{"formula": "gaseous Ga(allyl)Me", "case": "name: (allyl)(methyl)gallium", "xc": "PBE0-D3(BJ)//ωB97X-D3(BJ)", "remark": "not checked against measurements", "first vertical ionization energy [eV]": 6.86, "adiabatic ionisation potential (AIP) [eV]": 5.93, "VEA [eV]": 0.80, "adiabatic electron affinity [eV]": 1.23, "E(neutral) − E(anion) at the anion's equilibrium geometry [eV]": 1.52}
{"formula": "Ni3Si", "sg": "Pm-3m", "case": "slip by 1/2[1-10] on (111), between atomic planes 2.00 Å apart", "xc": "RPBE on r²SCAN geometries", "remark": "not checked against measurements", "γus (normal relaxation only) [mJ/m²]": 899, "generalized stacking fault energy (GSFE) at the end of the slip path, relaxed only normal to the fault plane [mJ/m²]": 613}
{"formula": "bare (111)-oriented rhodium surface", "case": "surface Rh atom (bonded to 9 Rh, and to Cl of the adsorbate; level with the adsorbate-free surface's top heavy atom; one of 5 alike) beside reacted SiMeCl3 (split into CH3Cl2Si (on Rh) and Cl (on Rh)), adsorbed at a surface density of 1.01 × 10¹⁴ per cm²", "xc": "RPBE ΔSCF on r²SCAN+rVV10 geometries", "remark": "its lab check passed, but had no case like this; other products may be lower", "Rh 3d5/2 binding energy (referenced to the Fermi level, calibrated to one measured line) [eV]": 306.85, "Rh 3d5/2 core-level shift with respect to the substrate line [eV]": -0.37}
{"formula": "pair of neutral Ag and I atoms in vacuum", "case": "lowest of the calculated electronic states", "xc": "scalar-relativistic r²SCAN", "HOMO energy at 0.35 Å [eV]": -5.38, "HOMO energy at 0.4 Å [eV]": -5.40, "HOMO energy at 0.45 Å [eV]": -5.47, "HOMO energy at 0.5 Å [eV]": -4.98, "HOMO energy at 0.6 Å [eV]": -4.33, "HOMO energy at 0.7 Å [eV]": -2.79}
{"formula": "gaseous WEtF5", "case": "name: ethylpentafluorotungsten", "xc": "binary-encounter-Bethe (BEB) theory on Hartree-Fock orbitals with an ωB97M-V threshold", "remark": "not checked against measurements; Hartree-Fock's electronic state may differ from DFT's", "rate coefficient for ionization by electron impact (Maxwell–Boltzmann distribution, k_BT_e = 2 eV) [m³/s]": 6.4e-17, "rate coefficient for ionization by electron impact (Maxwell–Boltzmann distribution, k_BT_e = 3 eV) [m³/s]": 7.5e-16, "rate coefficient for ionization by electron impact (Maxwell–Boltzmann distribution, k_BT_e = 5 eV) [m³/s]": 7.2e-15, "rate coefficient for ionization by electron impact (Maxwell–Boltzmann distribution, k_BT_e = 10 eV) [m³/s]": 5.5e-14}
{"formula": "Ir₅Sn₇", "sg": "No. 107", "case": "structure optimized with r2SCAN", "xc": "LAK", "specific Sharvin conductance, (001) plane [×10¹⁵ S/m²]": 0.159, "specific Sharvin conductance, (100) plane [×10¹⁵ S/m²]": 0.249, "specific Sharvin conductance, (110) plane [×10¹⁵ S/m²]": 0.248, "specific Sharvin conductance, (101) plane [×10¹⁵ S/m²]": 0.201, "specific Sharvin conductance, (111) plane [×10¹⁵ S/m²]": 0.216}
{"formula": "inward diffusion of H at the Si-terminated MnP-type RhSi(011) surface", "case": "axes b < a < c, 1.3 H atoms/nm², from its most stable site on the surface to that up to 2.15 Å deep, no tunneling", "xc": "BEEF-vdW + harmonic transition-state theory on rescaled rev-vdW-DF2 geometries and vibrations", "remark": "not checked against measurements", "lg(k/s⁻¹) at 200 °C": 1.8, "lg(k/s⁻¹) at 300 °C": 3.8, "lg(k/s⁻¹) at 400 °C": 5.2}
{"formula": "2-atom Pt cluster on TiN(111) terminated by a complete NH layer at the positions of the next N layer", "xc": "r²SCAN+rVV10", "remark": "an idealized termination; this method missed its lab check; reactions weren't searched for, so a lower one may exist", "energy of the surface-bond-breaking configuration relative to the lowest-energy intact configuration [eV]": -1.05}
{"formula": "Cu (111), bare", "case": "reaction Ta(NMe2)5 → C10H29N5Ta* + H* (by C-H scission; Ta(NMe2)5 = pentakis(dimethylamido)tantalum) at a full inhibitor layer of acetic acid (bound by AcOH → C2H3O2* + ½ H2; 6.7 per nm²), less one molecule per cell,, supercell area 1.48 nm², p_gas = 10 Pa", "xc": "transition-state theory on r²SCAN+rVV10", "remark": "not checked against measurements; assumes that the H is carried off; the inhibitors move aside, over an unknown barrier; with estimated vibrations", "log10 of the net turnover frequency in s⁻¹ at 150 °C, neglecting competing reactions": -12.0, "log10 of the net turnover frequency in s⁻¹ at 250 °C, neglecting competing reactions": -10.1, "log10 of the net turnover frequency in s⁻¹ at 350 °C, neglecting competing reactions": -8.7}
{"formula": "the reaction CoH(PF3)* → Co(PF3)* + H* on Si-terminated CoSi2(111)", "xc": "optB88-vdW//rev-vdW-DF2", "remark": "this method puts whole depositions too far uphill", "ΔE of reaction with adsorbates at infinite separation [eV]": -0.24}
{"formula": "reactant complex of the gas-phase reaction HfI4 + Si(OH)3(Si(OH)3) → Hf(Si(OH)3)I3 + SiI(OH)3", "case": "singlet; second reactant: a molecular model of an oxygen vacancy, which is an Si-Si bond; surface modeled: silica", "xc": "ωB97X-D3(BJ)", "Hf-I internuclear distance for the bond broken in going from reactants to products [Å]": 2.81, "MBO(Hf–I) for the bond broken during the reaction": 0.81, "length of the Si-Si bond cleaved in the reaction [Å]": 2.32, "bond order (Mayer) of the cleaving Si–Si bond": 0.89, "Hf-Si internuclear distance for the bond formed in going from reactants to products [Å]": 3.57, "Mayer bond order of the new Hf–Si bond made by the reaction": 0.00}
{"formula": "the gas-phase dissociative electron attachment e⁻ + Al(nPr)Cl → Al(nPr) + Cl⁻", "xc": "r²SCAN-D4//ωB97X-D3(BJ)", "remark": "not checked against measurements", "reaction threshold energy from thermochemistry at 0 K [eV]": 0.46}
{"formula": "Ta-N bond-breaking reaction in wet etching of an oxidized tantalum nitride surface (modeled as the cluster TaO(OH)₂-NHTaO(OH)₂) by aqueous H₃PO₄", "case": "alternative path (not the lowest found) with the incoming ligand adding to the metal first, 3 extra explicit waters, 1 M etchant", "xc": "ωB97M-V/SMD//B3LYP-D4", "remark": "this method missed its lab check; the metal has fewer neighbors than in many solids, so may react far more easily than its film; the metal may hold too few waters; ωB97M-V's barriers on metals are below measured ones; forms with a further bridge, which can be much lower, were left out", "Gibbs free energy barrier at 25 °C (largest rise from the reactants or any preceding minimum) [kJ/mol]": 69.6}
{"formula": "a-SiO₂ with a surface OH coverage of 4.1 per nm²", "case": "reaction O-H* + Hf(MeCp)2Me2 → O-Hf(MeCp)2Me* + CH4 (Hf(MeCp)2Me2 = dimethylbis(methylcyclopentadienyl)hafnium) at a full inhibitor layer of (dimethylamino)trimethylsilane (bound by SiMe3(NMe2) + H* → SiC3H9* + C2H7N; 2.8 per nm²), less one molecule per cell,, 1.45 nm² of surface per supercell", "xc": "optB88-vdW//r²SCAN+rVV10", "remark": "not checked against measurements; one patch of a glass that a learned potential made; the slab has a lower form", "ΔETS (vs. separated reactants) [eV]": 0.03, "energy barrier with respect to the adsorbed state [eV]": 1.16, "shift of the transition-state energy by the inhibitor, inhibited less uninhibited surface, each at its best site [eV]": 0.81, "adsorbed-product state energy with respect to the isolated reactants [eV]": -1.73, "reaction energy to the fully separated products, referenced to the separated reactants [eV]": -2.17}
{"formula": "heavily As-doped Si₃Ge (P-4m2) with 1.56% substitution on the Ge sublattice (1.9×10²⁰ cm⁻³)", "case": "ordered-alloy model without spin-orbit coupling, periodic arrangement of neutral dopant atoms, undoped bulk r2SCAN cell dimensions", "xc": "r²SCAN", "remark": "the same calculation in HSE06 missed its lab check", "c-axis optical effective mass of the undoped host at the same electron density in the rigid-band approximation [mₑ]": 0.311, "rigid-band optical mass m*_opt perpendicular to c of the undoped crystal at matched electron density [mₑ]": 0.581}
{"formula": "carbon (C)", "sg": "No. 227", "case": "O_C", "xc": "DD-RSH-CAM", "no-phonon line energy for electron trapping by the defect in charge state +1 [eV]": 3.41, "Franck–Condon shift for electron capture at charge +1 [eV]": 0.88, "⟨ħω⟩ (e⁻ capture, initial q = +1) [meV]": 37, "lower limit on the Huang–Rhys factor for electron capture by a center of charge +1": 24.1, "classical barrier height Eb for radiationless electron capture at defect charge +1 [eV]": 1.81, "peak emission energy Eem for electron capture at charge +1 (if radiative) [eV]": 2.53}
{"formula": "GaMe3 adsorbed on hydroxylated α-Al2O3(0001), with 15.3 bridging OH per nm²", "case": "0.73 intact molecules per nm²", "xc": "HSE06-D3//r²SCAN+rVV10", "remark": "not checked against measurements", "electronic adsorption energy ΔE_ads, exothermic negative [eV]": -1.24}
{"formula": "aqueous reaction between the OH⁻ anion and SiH₃-H that breaks the Si–H bond", "case": "associative pathway, 3 additional explicit waters, etchant concentration 1 mol/L", "xc": "ωB97M-V/C-PCM//B3LYP-D4", "remark": "this method missed its lab check", "ΔG(separated reactants → product complex) at 25 °C [kJ/mol]": -70.7}
{"formula": "the reaction SiHCH3* → SiCH3* + H* on Si-terminated ZrSi2(021) (axes c < a < b)", "xc": "r²SCAN+rVV10//rev-vdW-DF2", "remark": "not checked against measurements", "ΔE of reaction with adsorbates at infinite separation [eV]": -0.46}
{"formula": "antipolar Pbca Hf₀.₅Zr₀.₅O₂ (010) slab in vacuum (5 cation layers)", "case": "hkl relative to a 10.0 Å × 5.2 Å × 5.1 Å cell, alternating Hf and Zr cation planes, unpassivated", "xc": "one-shot HSE06 on r²SCAN+rVV10 orbitals and geometries", "remark": "this method missed its lab check; the k-mesh can miss a band edge", "E_vac − E_VBM(bulk) on the side with the higher vacuum level [eV]": 9.85, "E_vac − E_VBM(bulk) on the side with the lower vacuum level [eV]": 8.97}
{"formula": "the reaction CoCl* → Co* + Cl* on Al/Co-terminated CoAl(110)", "xc": "harmonic transition-state theory on r²SCAN+rVV10//rev-vdW-DF2", "remark": "the same calculation in rev-vdW-DF2 missed its lab check on barriers; the energy of spin polarization is rev-vdW-DF2's; the program warned about an electronic state; the slab's lower magnetic state isn't used", "log10 of the forward rate coefficient in s⁻¹ at 200 °C": 7.9, "log10 of the forward rate coefficient in s⁻¹ at 300 °C": 8.6, "log10 of the forward rate coefficient in s⁻¹ at 400 °C": 9.2, "log₁₀(k_−1/s⁻¹), reverse step, per site with θ = 1 for each reacting adsorbate, T = 300 °C": 8.8}
{"formula": "ferroelectric orthorhombic (Pca2_1) HfO₂ with 3.12% uncompensated oxygen vacancies (per O site)", "case": "stress-free Hf₃₂O₆₂ cell, monodomain, 1 = long axis, 3 = polarization direction with fluorite as the nonpolar reference", "xc": "GGA-PBEsol", "remark": "not checked against measurements", "piezoelectric stress coefficient e33 [C m⁻²]": -1.59, "piezoelectric stress coefficient e31 [C m⁻²]": -1.37, "piezoelectric stress coefficient e32 [C m⁻²]": -1.37, "piezoelectric stress coefficient e15 [C m⁻²]": -0.18, "piezoelectric stress coefficient e24 [C m⁻²]": 0.70}
{"formula": "inward diffusion of O at the Al/Sc-terminated Al3Sc(111) surface", "case": "1.1 O atoms/nm², from its most stable site on the surface to that up to 2.15 Å deep", "xc": "r²SCAN+rVV10 on rescaled rev-vdW-DF2 geometries", "remark": "not checked against measurements", "overall energy barrier without zero-point correction [eV]": 1.68}
{"formula": "SiC", "sg": "P63mc", "case": "slip by 1/3[1-100] on (0001), in the glide set", "xc": "r²SCAN", "remark": "not checked against measurements", "γus (normal relaxation only) [mJ/m²]": 3107, "normalised shear displacement at the peak of the γ-line, out-of-plane relaxation only": 0.5, "ideal shear strength (atoms relaxed only normal to the slip plane) [GPa]": 55.39, "generalized stacking fault energy (GSFE) at the end of the slip path, relaxed only normal to the fault plane [mJ/m²]": -47.6}